Simulation summary

Task: estimate the SevenNet-l3i5+D3(BJ) (machine-learned potential) result for Mg2STe (I-42d).
Answer: ΔE relative to R3m -34.14 meV/atom

Task: estimate the PBEsol+D3(BJ) result for wurtzite magnesium telluride.
Answer: ΔE relative to R3m 0.65 meV/atom

Task: estimate the DFT (LDA) result for aluminium monoselenide (P63/mmc) (remark: doubtful: it includes the strain energy of another functional's geometry).
Answer: ΔE relative to R3m 224.7 meV/atom

Q: What does PET-OMat-S+D3(BJ) (machine-learned potential) give for GaS (R-3m)?
A: The ΔE relative to R3m is 2.40 meV/atom.

Q: What does GFN1-xTB (tight binding) give for CuAu-ordered GaAlAs2?
A: The ΔE relative to R3m is -4.32 meV/atom.